Calculated properties

Task: estimate the hybrid DFT (HSE06) result for Ni substituting for Pd (next to 2 Au and 10 Pd) in Pd7Au in Fm-3m (1 in 28).
Answer: density of states N(E) averaged over approximately EF ± 0.4 eV 0.582 states/eV per atom, spin polarization P close to the Fermi level -68.17 % and maximum local spin moment 1.476 μB